Computed values

Calculations on the (100) facet of AgNa₂PO₄ (space group I4̄2m) (9.6 Å film) with HSE06 yield an electron affinity of 3.09 eV.